DFT results

When the reaction As-As + HCl → As-Cl + H-As of one molecule with one As-As bond in glassy As$_{2}$Se$_{3}$ (at one 2.55 Å bond picked for a low transition state, with the attacked As bonded to 2 Se and 1 As, and the leaving As to 1 Se and 2 As at angles of 85° and 101° to the bond, before the molecule comes) is calculated with r2SCAN+rVV10 (remark: a learned potential made the glass), the Bader atomic charge Q of the attacked arsenic centre is 0.32 e and the Bader charge on the leaving As atom is 0.22 e.